Computed values

[DFT (r2SCAN)] CN₂NbW₂ in No. 5, (100)-oriented surface, film thickness 9.1 Å: surface energy = 3.21 J/m2
[PET-MAD-S 1.6 (machine-learned potential)] β-BaCu₂S₂, (100)-oriented surface, film thickness 3.9 Å: surface energy = 0.65 J/m2
[r2SCAN+rVV10] Ta₂W intermetallic in No. 123, (110)-oriented surface, film thickness 4.6 Å (remark: doubtful: it includes the strain energy of another functional's geometry): surface energy = 3.13 J/m2
[EAM (force field)] WMo₂ intermetallic in No. 63, (001)-oriented surface, film thickness 6.7 Å: surface energy = 2.32 J/m2
[DFT (PBEsol)] HfZrO4 in Pc, (010) surface, 15.2 Å film (remark: doubtful: it includes the strain energy of another functional's geometry): surface energy = 1.93 J/m2
[DFT (LDA)] magnesium zinc oxide MgZn₃O₄ in No. 38, (010)-oriented surface, film thickness 11.5 Å (remark: doubtful: the cell's symmetry or starting geometry may have kept it from a lower structure): surface energy = 3.12 J/m2
[PET-OMAD-S (machine-learned potential)] tungsten germanide WGe₂ in No. 139, (100)-oriented surface, film thickness 6.6 Å: surface energy = 2.16 J/m2
[PET-MAD-S 1.6 (machine-learned potential)] titanium molybdenum nitride TiMo₃N₂ in No. 44, (010)-oriented surface, film thickness 6.3 Å: surface energy = 2.05 J/m2
[MACE-MPA-0 (machine-learned potential)] Sc4InGa in P-6m2, (11-20) surface, 5.0 Å film: surface energy = 0.95 J/m2
[PET-MAD-S 1.6 (machine-learned potential)] hafnium titanium nitride HfTiN₂ in No. 12, (010)-oriented surface, film thickness 6.1 Å: surface energy = 3.02 J/m2
[DFT (PBE)] hafnium titanium oxide HfTiO₄ in No. 51, (100)-oriented surface, film thickness 5.9 Å: surface energy = 0.80 J/m2
[DFT (PBE)] indium gallium arsenide InGa₄As₅ in No. 44, (100)-oriented surface, film thickness 8.3 Å: surface energy = 0.53 J/m2
[DFT (PBE)] MoCrAl intermetallic in No. 107, (110)-oriented surface, film thickness 10.8 Å (remark: doubtful: it includes the strain energy of another functional's geometry): surface energy = 2.15 J/m2
[DFT (PBEsol)] HfMoSi in Pnma, (100) surface, 3.5 Å film: surface energy = 2.92 J/m2
[SevenNet-l3i5 (machine-learned potential)] osmium selenide OsSe₂ in No. 58, (010)-oriented surface, film thickness 11.9 Å: surface energy = 0.81 J/m2
[MACE-MPA-0 (machine-learned potential)] NiCuAl in I4mm, (110) surface, 8.2 Å film: surface energy = 1.40 J/m2
[DFT (PBEsol)] V4GaS8 in F-43m, (001) surface, 4.9 Å film (remark: doubtful: it includes the strain energy of another functional's geometry): surface energy = 0.52 J/m2
[PET-MAD-S 1.6 (machine-learned potential)] cesium titanium chloride Cs₂TiCl₆ in No. 225, (111)-oriented surface, film thickness 11.8 Å: surface energy = 0.08 J/m2
[PET-MAD-S 1.6 (machine-learned potential)] NbW₂ intermetallic in No. 139, (100)-oriented surface, film thickness 4.8 Å: surface energy = 3.75 J/m2
[DFT (PBE)] Co₃Fe₂Ni intermetallic in No. 25, (110)-oriented surface, film thickness 8.1 Å (remark: doubtful: it includes the strain energy of another functional's geometry): surface energy = 2.42 J/m2
[DFT (PBEsol)] CsCl-type MgRh, (110)-oriented surface, film thickness 10.9 Å: surface energy = 1.75 J/m2
[DFT (PBE)] WMoN2 in P3m1, (11-20) surface, 8.7 Å film (remark: doubtful: it includes the strain energy of another functional's geometry): surface energy = 1.19 J/m2
[PET-MAD-S 1.6 (machine-learned potential)] anti-rutile NTi₂, (100)-oriented surface, film thickness 9.9 Å: surface energy = 2.94 J/m2
[PET-OMat-S (machine-learned potential)] hafnium titanium nitride HfTi₄N₅ in No. 87, (001)-oriented surface, film thickness 4.3 Å: surface energy = 1.19 J/m2
[DFT (PBEsol)] tungsten titanium carbide WTiC₂ in No. 166, (101̄0)-oriented surface, film thickness 3.5 Å (remark: doubtful: it includes the strain energy of another functional's geometry): surface energy = 3.12 J/m2
[DFT (LDA)] TlAlSSe in R3m, (11-20) surface, 7.3 Å film: surface energy = 0.33 J/m2
[DFT (r2SCAN)] Zr₂Ir intermetallic in No. 140, (101)-oriented surface, film thickness 4.3 Å (remark: doubtful: it includes the strain energy of another functional's geometry): surface energy = 1.77 J/m2
[EAM (force field)] Co₂PtNi₂ intermetallic in No. 160, (112̄0)-oriented surface, film thickness 6.4 Å: surface energy = 2.31 J/m2
[PET-OMat-S (machine-learned potential)] GaAlP2 in P3m1, (11-20) surface, 7.8 Å film: surface energy = 0.73 J/m2
[PET-OMAD-S (machine-learned potential)] ZnGaAl intermetallic in No. 166, (0001)-oriented surface, film thickness 6.9 Å: surface energy = 0.65 J/m2
[DFT (PBEsol)] C₂HfSi in No. 186, (112̄0)-oriented surface, film thickness 6.6 Å (remark: doubtful: it includes the strain energy of another functional's geometry): surface energy = 1.51 J/m2
[DFT (LDA)] NiZnGaBi intermetallic in No. 156, (112̄0)-oriented surface, film thickness 8.1 Å: surface energy = 0.87 J/m2